Calculated properties

Calculations on F on O's site in amorphous InGaZnO4 (at an O site originally bonded to Ga at 1.86 Å, In at 2.17 Å, Zn at 2.18 Å, Zn at 2.19 Å) with HSE06 (remark: a learned potential made the glass; not checked against measurements; one site in one model) yield a Fermi level, counted upwards from the conduction band minimum, at which the ion takes two electrons and parts into a neutral O vacancy and a distant ion (charge +1) of 0.57 eV.
Calculations on the Cl_O defect in a-Ga-Zn-O (Ga/Zn = 2/1) (at an O site with original Ga–O bonds of 1.85 and 2.03 Å and Zn–O bonds of 2.12 and 2.15 Å) with HSE06 (relaxed in HSE06) (remark: a learned potential made the glass; not checked against measurements; one site in one model) yield a Fermi level, counted upwards from the conduction band minimum, at which the ion takes two electrons and parts into a neutral O vacancy and a distant ion (charge +1) of 0.35 eV.